* tetragonal CsMnTe2 in I-4m2: r²SCAN volume 38.0 Å³ per atom
* tetragonal RbLiCl2 in I4/mcm: r²SCAN+rVV10 volume 24.4 Å³ per atom
* trigonal LuCuZn3Te5 in P3m1: r²SCAN volume 28.1 Å³ per atom
* hexagonal ErReSi3 in P63/mmc: r²SCAN volume 16.9 Å³ per atom